{"formula": "hexagonal NaO₅S₃U₃", "sg": "P6̄2m", "xc": "r2SCAN meta-GGA", "number of electrons in occupied 6d states per U atom": 1.8, "normalized first moment of the occupied U 6d projected density of states about the VBM [eV]": -4.28, "number of electrons in occupied 5f states per U atom": 2.6, "normalized first moment of the occupied U 5f projected density of states about the VBM [eV]": -1.84, "number of electrons in occupied 2p states per O atom": 4.5, "normalized first moment of the occupied O 2p projected density of states about the VBM [eV]": -3.83}
{"formula": "rhombohedral C₂CrV", "sg": "R3̄m", "xc": "r2SCAN meta-GGA", "number of electrons in occupied 3d states per V atom": 3.7, "barycentre of the filled part of the V 3d band referenced to the Fermi energy [eV]": -3.96, "number of electrons in occupied 3d states per Cr atom": 4.9, "barycentre of the filled part of the Cr 3d band referenced to the Fermi energy [eV]": -3.31, "number of electrons in occupied 2p states per C atom": 3.3, "barycentre of the filled part of the C 2p band referenced to the Fermi energy [eV]": -4.49}
{"formula": "monoclinic Bi₂NiO₆Tc", "sg": "P2₁/c", "xc": "r²SCAN+U", "number of electrons in occupied 6s states per Bi atom": 1.8, "normalized first moment of the occupied Bi 6s projected density of states about the VBM [eV]": -9.35, "number of electrons in occupied 6p states per Bi atom": 1.3, "normalized first moment of the occupied Bi 6p projected density of states about the VBM [eV]": -5.12, "number of electrons in occupied 3d states per Ni atom": 8.2, "normalized first moment of the occupied Ni 3d projected density of states about the VBM [eV]": -3.98}
{"formula": "tetragonal Al₂InPd₃", "sg": "P4/mmm", "xc": "r2SCAN meta-GGA", "number of electrons in occupied 3p states per Al atom": 2.1, "barycentre of the filled part of the Al 3p band referenced to the Fermi energy [eV]": -4.29}
{"formula": "monoclinic F₆RbTl₂V", "sg": "P2₁/c", "xc": "r²SCAN+U", "number of electrons in occupied 3d states per V atom": 2.9, "normalized first moment of the occupied V 3d projected density of states about the VBM [eV]": -2.30, "number of electrons in occupied 2p states per F atom": 5.6, "normalized first moment of the occupied F 2p projected density of states about the VBM [eV]": -4.62}
{"formula": "monoclinic Cs₂Mo₃O₁₂Zr", "sg": "C2/c", "xc": "r2SCAN meta-GGA", "number of electrons in occupied 2p states per O atom": 4.8, "normalized first moment of the occupied O 2p projected density of states about the VBM [eV]": -1.70}
{"formula": "orthorhombic BaPtSn₄", "sg": "Cmcm", "xc": "r2SCAN meta-GGA", "number of electrons in occupied 5p states per Ba atom": 5.9, "barycentre of the filled part of the Ba 5p band referenced to the Fermi energy [eV]": -14.04, "number of electrons in occupied 5d states per Pt atom": 9.1, "barycentre of the filled part of the Pt 5d band referenced to the Fermi energy [eV]": -3.88, "number of electrons in occupied 5s states per Sn atom": 1.6, "barycentre of the filled part of the Sn 5s band referenced to the Fermi energy [eV]": -7.15}
{"formula": "orthorhombic ClH₂LuO₂", "sg": "Pnma", "xc": "r²SCAN+rVV10", "number of electrons in occupied 5d states per Lu atom": 1.2, "normalized first moment of the occupied Lu 5d projected density of states about the VBM [eV]": -3.03, "number of electrons in occupied 4f states per Lu atom": 14, "normalized first moment of the occupied Lu 4f projected density of states about the VBM [eV]": -2.06, "number of electrons in occupied 2p states per O atom": 5.0, "normalized first moment of the occupied O 2p projected density of states about the VBM [eV]": -3.06}
{"formula": "rhombohedral Nb₆O₂₁Sr₇", "sg": "R3̄", "xc": "r2SCAN meta-GGA", "number of electrons in occupied 4d states per Nb atom": 2.7, "barycentre of the filled part of the Nb 4d band referenced to the Fermi energy [eV]": -6.40, "number of electrons in occupied 2p states per O atom": 5.0, "barycentre of the filled part of the O 2p band referenced to the Fermi energy [eV]": -5.30}
{"formula": "triclinic C₈H₁₆Ag₂N₈Pt", "sg": "P1̄", "xc": "r²SCAN+rVV10", "number of electrons in occupied 4d states per Ag atom": 9.7, "normalized first moment of the occupied Ag 4d projected density of states about the VBM [eV]": -3.56, "number of electrons in occupied 5d states per Pt atom": 8.5, "normalized first moment of the occupied Pt 5d projected density of states about the VBM [eV]": -2.45, "number of electrons in occupied 2p states per C atom": 2.7, "normalized first moment of the occupied C 2p projected density of states about the VBM [eV]": -5.34}
{"formula": "tetragonal GaMn₂V₂", "sg": "I4mm", "xc": "r2SCAN meta-GGA", "number of electrons in occupied 3d states per V atom": 3.9, "barycentre of the filled part of the V 3d band referenced to the Fermi energy [eV]": -1.78, "number of electrons in occupied 3d states per Mn atom": 5.7, "barycentre of the filled part of the Mn 3d band referenced to the Fermi energy [eV]": -2.64, "number of electrons in occupied 4s states per Ga atom": 1.2, "barycentre of the filled part of the Ga 4s band referenced to the Fermi energy [eV]": -7.15}
{"formula": "tetragonal CuY₄Zn₃", "sg": "P4/mmm", "xc": "r2SCAN meta-GGA", "number of electrons in occupied 4d states per Y atom": 2.4, "barycentre of the filled part of the Y 4d band referenced to the Fermi energy [eV]": -1.81, "number of electrons in occupied 3d states per Cu atom": 9.7, "barycentre of the filled part of the Cu 3d band referenced to the Fermi energy [eV]": -3.14, "number of electrons in occupied 3d states per Zn atom": 9.9, "barycentre of the filled part of the Zn 3d band referenced to the Fermi energy [eV]": -7.22}
{"formula": "hexagonal AgAuPd₃Sr", "sg": "P6̄m2", "xc": "r2SCAN meta-GGA", "number of electrons in occupied 4d states per Pd atom": 9.5, "barycentre of the filled part of the Pd 4d band referenced to the Fermi energy [eV]": -2.17, "number of electrons in occupied 4d states per Ag atom": 9.9, "barycentre of the filled part of the Ag 4d band referenced to the Fermi energy [eV]": -4.57, "number of electrons in occupied 5d states per Au atom": 9.8, "barycentre of the filled part of the Au 5d band referenced to the Fermi energy [eV]": -4.27}
{"formula": "tetragonal Al₂InY", "sg": "P4/mmm", "xc": "r2SCAN meta-GGA", "number of electrons in occupied 3p states per Al atom": 2.0, "barycentre of the filled part of the Al 3p band referenced to the Fermi energy [eV]": -3.23}
{"formula": "cubic Cu₁₃Ge₃MoS₁₆", "sg": "P4̄3n", "xc": "r2SCAN meta-GGA", "number of electrons in occupied 3d states per Cu atom": 9.7, "barycentre of the filled part of the Cu 3d band referenced to the Fermi energy [eV]": -2.29, "number of electrons in occupied 4s states per Ge atom": 1.3, "barycentre of the filled part of the Ge 4s band referenced to the Fermi energy [eV]": -10.60, "number of electrons in occupied 4p states per Ge atom": 2.2, "number of electrons in occupied 4d states per Mo atom": 5.3}
{"formula": "monoclinic C₁₃H₈Br₃CuN₂O", "sg": "Pc", "xc": "r²SCAN+rVV10", "number of electrons in occupied 2p states per N atom": 3.8, "normalized first moment of the occupied N 2p projected density of states about the VBM [eV]": -6.52, "number of electrons in occupied 1s states per H atom": 0.6, "normalized first moment of the occupied H 1s projected density of states about the VBM [eV]": -7.43, "number of electrons in occupied 3d states per Cu atom": 9.8, "normalized first moment of the occupied Cu 3d projected density of states about the VBM [eV]": -1.05}